First-principles data

Crystal; Symmetry; Case; Functional; Remark; Result
SnW₂NbS₈; P3m1, No. 156; Bi atom occupying a W lattice site (site 2 of 2), 1 in 6; r2SCAN; -; density of states N(E) averaged over approximately E_F ± 0.4 eV 0.315 states/eV per atom
Al₇Au; Fm-3m, No. 225; In atom occupying an Al lattice site (next to 12 Al), 1 in 56; optB88-vdW; doubtful; density of states N(E) averaged over approximately E_F ± 0.4 eV 0.377 states/eV per atom
Ca2Pd3Bi; R-3m; Sr substituting for Ca, 12.5% Sr; r²SCAN+SOC; -; density of states N(E) averaged over approximately E_F ± 0.4 eV 0.443 states/eV per atom
Al₃Au₇La₂; P2/m, No. 10; Si atom occupying an Al lattice site (next to 2 Al and 6 Au), 1 in 6; PBEsol; -; density of states N(E) averaged over approximately E_F ± 0.4 eV 0.441 states/eV per atom
Pd₂LaGe; Pnma, No. 62; Cd atom occupying a Pd lattice site, 1 in 16; HSE06; -; density of states N(E) averaged over approximately E_F ± 0.4 eV 0.340 states/eV per atom
Al₂Ga₂YLa; P-3m1, No. 164; neutral native La interstitial, 24-atom cell; r2SCAN; -; density of states N(E) averaged over approximately E_F ± 0.4 eV 0.385 states/eV per atom
Zr₂ScP; Cmcm, No. 63; -; MS-PBEl; -; density of states N(E) averaged over approximately E_F ± 0.4 eV 0.856 states/eV per atom
AgNi₂Sc; P4/mmm, No. 123; Lu atom occupying a Sc lattice site, 25% Lu; r²SCAN+rVV10; doubtful: differences from other cells or methods may come from unequal k-meshes, smearings or other settings; density of states N(E) averaged over approximately E_F ± 0.4 eV 0.387 states/eV per atom
CrMo₂VN₄; P3m1, No. 156; -; LDA; -; density of states N(E) averaged over approximately E_F ± 0.4 eV 0.437 states/eV per atom
L12 Pd₃Fe; -; Pb atom occupying a Fe lattice site, 1 in 8; r2SCAN; -; "density of states N(E) averaged over approximately E_F ± 0.4 eV 0.718 states/eV per atom; spin polarization near the Fermi level -40.05 %; highest spin moment of any atom 3.534 μ_B"
Sn₂Pd₆Te; P-62m, No. 189; Pb atom occupying a Pd lattice site (13-fold site), 1 in 18; mTASK; -; density of states N(E) averaged over approximately E_F ± 0.4 eV 0.380 states/eV per atom
Hf₆ScN₈; Fm-3m, No. 225; neutral interstitial O, 30-atom cell; rev-vdW-DF2; -; density of states N(E) averaged over approximately E_F ± 0.4 eV 0.146 states/eV per atom